Formula	Symmetry	System	Functional	Remark	Result
AuOF	R-3	point defect N_O	HSE	-	(-/0) thermodynamic transition level above the valence band edge 2.68 eV; (-/0) thermodynamic transition level below the conduction band edge 0.55 eV
Cd3BeTe4	I-42m	Be vacancy	HSE	further charges may be stable	(0/2+) thermodynamic transition level above the valence band edge 0.11 eV; (0/2+) thermodynamic transition level below the conduction band edge 1.96 eV
Ag2HgSnSe4	Pmn21	point defect Nd_Hg	HSE	4f levels left out	(0/+) thermodynamic transition level above the valence band edge 0.47 eV; (0/+) thermodynamic transition level below the conduction band edge 0.00 eV
Sr3O(CO4)	I4/mcm	point defect Li_i	r2SCAN with HSE06 band edges	further charges may be stable	(0/+) thermodynamic transition level above the valence band edge 5.53 eV; (0/+) thermodynamic transition level below the conduction band edge 1.05 eV
MgNb2O6	Pbcn	interstitial Nb	HSE	-	(+/2+) thermodynamic transition level above the valence band edge 3.44 eV; (+/2+) thermodynamic transition level below the conduction band edge 1.87 eV; (0/+) thermodynamic transition level above the valence band edge 3.94 eV; (0/+) thermodynamic transition level below the conduction band edge 1.37 eV; (-/0) thermodynamic transition level above the valence band edge 4.18 eV; (-/0) thermodynamic transition level below the conduction band edge 1.12 eV
α-PbO2-type GeO2	-	point defect N_O	r2SCAN with HSE06 band edges	-	(-/0) thermodynamic transition level above the valence band edge 2.88 eV; (-/0) thermodynamic transition level below the conduction band edge 1.10 eV
3C-SiC	F-43m	point defect V_Si	HSE	-	(+/2+) thermodynamic transition level above the valence band edge 1.39 eV; (+/2+) thermodynamic transition level below the conduction band edge 0.84 eV
Ca4Si2O7F2	P21/c	Ca vacancy, site 4e at 0.33 0.14 0.92	HSE	-	(-/0) thermodynamic transition level above the valence band edge 0.97 eV; (-/0) thermodynamic transition level below the conduction band edge 5.48 eV; (2-/-) thermodynamic transition level above the valence band edge 1.39 eV; (2-/-) thermodynamic transition level below the conduction band edge 5.06 eV
Li3Zn2SbO6	C2/m	point defect V_O, crystallographic site 4i, (x, y, z) = (0.26, 0, 0.73)	r2SCAN with HSE06 band edges	further charges may be stable	(+/2+) thermodynamic transition level above the valence band edge 2.25 eV; (+/2+) thermodynamic transition level below the conduction band edge 2.29 eV; (0/+) thermodynamic transition level above the valence band edge 2.32 eV; (0/+) thermodynamic transition level below the conduction band edge 2.23 eV
BiRuSe	P21/c	point defect P_Se	r2SCAN with HSE06 band edges	-	(-/+) thermodynamic transition level above the valence band edge 0.32 eV; (-/+) thermodynamic transition level below the conduction band edge 0.62 eV
ZnSiAsP	Cc	P vacancy	r2SCAN with HSE06 band edges	-	(-/+) thermodynamic transition level above the valence band edge 0.96 eV; (-/+) thermodynamic transition level below the conduction band edge 0.85 eV
orthorhombic YAlO3	-	point defect V_Y	r2SCAN with HSE06 band edges	-	(3-/2-) thermodynamic transition level above the valence band edge 2.08 eV; (3-/2-) thermodynamic transition level below the conduction band edge 5.29 eV
Ca3SiO	Imma	point defect O_Si	DD-RSH-CAM	further charges may be stable	(0/+) thermodynamic transition level above the valence band edge 0.21 eV; (0/+) thermodynamic transition level below the conduction band edge 0.29 eV
low quartz (SiO2)	-	C_Si-C_Si	r²SCAN	the host may rearrange around C_Si–C_Si(-1); the host may rearrange around C_Si–C_Si(-2); some electrons of C_Si–C_Si(-2) may be the host's own	(2-/-) thermodynamic transition level above the valence band edge 6.07 eV
ZnP4	P41212	point defect Si_P, crystallographic site 8b, atomic coordinates (0.07, 0.68, 0.8)	HSE	-	(-/0) thermodynamic transition level above the valence band edge 0.01 eV; (-/0) thermodynamic transition level below the conduction band edge 1.54 eV
SrZn2(AsO4)2	P21/c	point defect V_As, 4e (0.45, 0.7, 0.06)	r2SCAN with HSE06 band edges	-	(-/0) thermodynamic transition level above the valence band edge 2.83 eV; (-/0) thermodynamic transition level below the conduction band edge 2.25 eV; (2-/-) thermodynamic transition level above the valence band edge 3.45 eV; (2-/-) thermodynamic transition level below the conduction band edge 1.62 eV; (3-/2-) thermodynamic transition level above the valence band edge 3.77 eV; (3-/2-) thermodynamic transition level below the conduction band edge 1.30 eV
monoclinic Ga2O3	-	C_O-C_O	r²SCAN	-	(+/2+) thermodynamic transition level above the valence band edge 1.92 eV; (-/+) thermodynamic transition level above the valence band edge 2.07 eV; (2-/-) thermodynamic transition level above the valence band edge 2.69 eV
KAu(IO3)4	C2	K vacancy	HSE	further charges may be stable	(-/0) thermodynamic transition level above the valence band edge 0.90 eV; (-/0) thermodynamic transition level below the conduction band edge 2.84 eV
SrAgSF	P4/nmm	point defect La_Sr	r2SCAN with HSE06 band edges	further charges may be stable; The perfect crystal gains by a distortion that a defect or a carrier set off in another calculation, so it is probably unstable at 0 K, and these numbers are for the undistorted form	(0/+) thermodynamic transition level above the valence band edge 2.30 eV; (0/+) thermodynamic transition level below the conduction band edge 0.01 eV
K2AgSbS4	Pnn2	point defect H_i	r2SCAN+rVV10 with HSE06 band edges	further charges may be stable	(-/+) thermodynamic transition level above the valence band edge 0.90 eV; (-/+) thermodynamic transition level below the conduction band edge 1.30 eV
α-BaHf(PO4)2	-	point defect O_i	HSE	-	(+/2+) thermodynamic transition level above the valence band edge 0.08 eV; (+/2+) thermodynamic transition level below the conduction band edge 6.75 eV; (0/+) thermodynamic transition level above the valence band edge 1.78 eV; (0/+) thermodynamic transition level below the conduction band edge 5.05 eV; (2-/0) thermodynamic transition level above the valence band edge 3.53 eV; (2-/0) thermodynamic transition level below the conduction band edge 3.29 eV
hexagonal Ge2Sb2Te5	P-3m1	Sb vacancy	HSE	-	(-/0) thermodynamic transition level above the valence band edge 0.00 eV; (-/0) thermodynamic transition level below the conduction band edge 0.53 eV; (2-/-) thermodynamic transition level above the valence band edge 0.00 eV; (2-/-) thermodynamic transition level below the conduction band edge 0.53 eV; (3-/2-) thermodynamic transition level above the valence band edge 0.00 eV; (3-/2-) thermodynamic transition level below the conduction band edge 0.53 eV
CaZrSi2O7	C2	point defect V_O, crystallographic site 2b, atomic coordinates (0, 0.23, 0.5)	DD-RSH-CAM	further charges may be stable	(0/2+) thermodynamic transition level above the valence band edge 5.65 eV; (0/2+) thermodynamic transition level below the conduction band edge 3.03 eV
theta-Al2O3	-	Hf_Al-Si_Al	PBE0	-	(0/2+) thermodynamic transition level above the valence band edge 5.26 eV; (-/0) thermodynamic transition level above the valence band edge 6.47 eV; (2-/-) thermodynamic transition level above the valence band edge 6.68 eV
K2HfH6	P-62m	point defect H_i	HSE	-	(-/+) thermodynamic transition level above the valence band edge 2.92 eV; (-/+) thermodynamic transition level below the conduction band edge 1.97 eV
Bi2Si2O7	C2/m	point defect N_O, Wyckoff 8j, x = 0.25, y = 0.15, z = 0.25	HSE	further charges may be stable	(-/0) thermodynamic transition level above the valence band edge 0.81 eV; (-/0) thermodynamic transition level below the conduction band edge 2.67 eV
BN	F-43m	C_B-Mg_B	r²SCAN	-	(0/+) thermodynamic transition level above the valence band edge -0.10 eV; (2-/0) thermodynamic transition level above the valence band edge 4.89 eV
Cd3TeS2	Fdd2	point defect F_Te	HSE	-	(0/+) thermodynamic transition level above the valence band edge 1.65 eV; (0/+) thermodynamic transition level below the conduction band edge 0.02 eV
BaTa2O6	P-31m	point defect V_O	DD-RSH-CAM	further charges may be stable	(0/2+) thermodynamic transition level above the valence band edge 5.02 eV; (0/2+) thermodynamic transition level below the conduction band edge 2.61 eV; (-/0) thermodynamic transition level above the valence band edge 6.18 eV; (-/0) thermodynamic transition level below the conduction band edge 1.45 eV; (2-/-) thermodynamic transition level above the valence band edge 6.70 eV; (2-/-) thermodynamic transition level below the conduction band edge 0.93 eV
HfMo2O8	P-31c	interstitial H	HSE	-	(0/+) thermodynamic transition level above the valence band edge 3.78 eV; (0/+) thermodynamic transition level below the conduction band edge 0.88 eV
LaY7O12	C2/c	point defect V_Y, 4e (0, 0.72, 0.25)	r2SCAN with HSE06 band edges	further charges may be stable	(2+/3+) thermodynamic transition level above the valence band edge 0.54 eV; (2+/3+) thermodynamic transition level below the conduction band edge 5.03 eV; (+/2+) thermodynamic transition level above the valence band edge 0.78 eV; (+/2+) thermodynamic transition level below the conduction band edge 4.79 eV; (0/+) thermodynamic transition level above the valence band edge 1.16 eV; (0/+) thermodynamic transition level below the conduction band edge 4.41 eV
hexagonal WSi2	-	point defect In_Si	HSE	-	(-/0) thermodynamic transition level above the valence band edge 0.00 eV; (-/0) thermodynamic transition level below the conduction band edge 0.44 eV